DFT results

Q: What does r²SCAN+rVV10 with HSE06 band edges give for delafossite PtCoO2(0001) on monoclinic In2Ge2O7(110), fit 2 (remark: this method failed a lab check: a barrier's change between two metals on one substrate)?
A: The electron barrier is 0.712 eV and the hole barrier is 3.17 eV.

Task: estimate the r²SCAN+rVV10 with HSE06 band edges result for I4/mcm Mo2B(101) on P42/mbc PdSe(110) (remark: this method failed a lab check: a barrier's change between two metals on one substrate).
Answer: electron barrier 0.174 eV and hole barrier 0.735 eV